Computed values

CuInF4 (space group C2/m)
functional: PBE+D3(BJ)
remark: doubtful
lowest optical phonon at the zone centre (negative if imaginary): -71.83 cm⁻¹

hexagonal graphite (C), +3.38% shear, axes [1-100] and [11-20]
functional: GFN1-xTB (tight binding)
lowest optical phonon at the zone centre (negative if imaginary): 20.07 cm⁻¹

LuGaAl2O6 (space group Cm)
functional: PBEsol
lowest optical phonon at the zone centre (negative if imaginary): 88.12 cm⁻¹

Cd2SeS (space group Pmn21)
functional: PBE
lowest optical phonon at the zone centre (negative if imaginary): 38.61 cm⁻¹

Zn4Te3S (space group Cm)
functional: Stillinger-Weber (force field)
lowest optical phonon at the zone centre (negative if imaginary): 66.26 cm⁻¹

GeC (space group P3m1)
functional: r2SCAN
lowest optical phonon at the zone centre (negative if imaginary): 106.2 cm⁻¹

L12 PtNi3 (space group Pm-3m), at 2 GPa
functional: MEAM (force field)
lowest optical phonon at the zone centre (negative if imaginary): 163.7 cm⁻¹

HfCo2Cu (space group P3m1)
functional: MACE-MPA-0 (machine-learned potential)
lowest optical phonon at the zone centre (negative if imaginary): 42.31 cm⁻¹

MgIn2Si2 (space group P4mm)
functional: PET-OMat-S (machine-learned potential)
lowest optical phonon at the zone centre (negative if imaginary): -28.10 cm⁻¹

Au2CuClBr2 (space group P3m1)
functional: PET-OMat-S (machine-learned potential)
lowest optical phonon at the zone centre (negative if imaginary): -80.04 cm⁻¹

CoNiCu (space group C2)
functional: EAM (force field)
lowest optical phonon at the zone centre (negative if imaginary): 130.0 cm⁻¹

L12-ordered Cu3Ag, (001)-plane biaxial strain: +2%, cell clamped out of plane
functional: EAM (force field)
lowest optical phonon at the zone centre (negative if imaginary): 113.4 cm⁻¹